Within HSEsol, a (10-10)-oriented surface of HfIrIn (space group P-62m, No. 189) (22.1 Å film) is found to have a work function of 4.31 eV.

Within HSE, the (110) surface of MnCo2Ga8 (space group Cmmm) (12.8 Å film) (remark: doubtful) is found to have a work function of 4.24 eV.

Within DFT-LDA, a (010)-oriented surface of WSb2S (space group C2/m, No. 12) (7.9 Å film) is found to have a work function of 4.37 eV.

Within r²SCAN, a (110)-oriented surface of TiNbMoZn (space group P4mm, No. 99) (4.6 Å film) is found to have a work function of 4.44 eV.